We ran r²SCAN on W migration by the vacancy mechanism in OsAl (Pm-3m) (starting from W on Os's site and a vacancy of Os, whose lowest pair has W moved to Al's site) (remark: this method missed its lab check; may not be converged with the cell's size; an upper bound) and found that its E<sub>a</sub> for diffusion at constant c<sub>v</sub> is 2.49 eV.